Calculated properties

Task: estimate the GFN1-xTB (tight binding) result for AlAs₄B₃ in P4̄3m.
Answer: volume per atom 15.1 A^3/atom

Task: estimate the PBEsol result for Al₂Bi₃Ga in Imm2.
Answer: volume per atom 31.9 A^3/atom

Task: estimate the PBE result for Cl₄CsK₃ in Pm3̄m (+0.8% biaxial strain in the (001) plane).
Answer: volume per atom 36.7 A^3/atom

Q: What does PBE give for MgO₃Zn₂ in Cmc2₁ (-0.8% uniaxial strain along [010])?
A: The volume per atom is 12.3 A^3/atom.

Task: estimate the PBE result for HfO₁₀Y₄Zr in Amm2 (+0.75% biaxial strain in the (100) plane).
Answer: volume per atom 15.9 A^3/atom

Task: estimate the r²SCAN result for Ti2ZrN3 in P2/m.
Answer: volume per atom 10.5 A^3/atom

Q: What does PET-MAD-S 1.6 (machine-learned potential) give for N₅V₂W₃ in P6̄m2 (+1.2% uniaxial strain along [0001])?
A: The volume per atom is 9.6 A^3/atom.

Task: estimate the PET-OMat-S (machine-learned potential) result for CoRu₃ in Imm2 (+3% uniaxial strain along [010]).
Answer: volume per atom 13.2 A^3/atom

Q: What does LDA give for Al₂As₄BIn in P3m1?
A: The volume per atom is 21.3 A^3/atom.

Q: What does PET-OMat-S (machine-learned potential) give for Co₂CrO₆Pd₃ in C2/m (-1.5% biaxial strain in the (001) plane)?
A: The volume per atom is 10.7 A^3/atom.

Task: estimate the PBEsol result for MgCd3Zn2O6 in P3m1.
Answer: volume per atom 14.0 A^3/atom

Task: estimate the PBE result for EuSrHfZrO6 in F-43m (at 6 GPa).
Answer: volume per atom 13.8 A^3/atom